1. Se4 Te1 Tl2 in C2/m, temperature: 300: Boltzmann equation in PET-MAD, on a structure that the potential relaxed and DFT didn't MLIP-BTE average phonon linewidth normalized by frequency at 300 K 9.4 %